Simulation summary

Calculations on HfTaSe (space group P4/nmm) with HSE06+D3(BJ) yield an average DOS within approximately ±0.4 eV of the Fermi level of 0.433 states/eV per atom.